Calculated properties

Task: estimate the r2SCAN meta-GGA result for S at the Σ19 (116) symmetric tilt grain boundary about [1-10] in bcc Mo (Γ = 1/0.61 atoms/nm²) (remark: not checked against measurements).
Answer: solute segregation energy at the as-cleaved fracture surface, no redistribution to more stable sites, relative to a substitutional site in bulk Mo (negative means attraction to the surface) -4.57 eV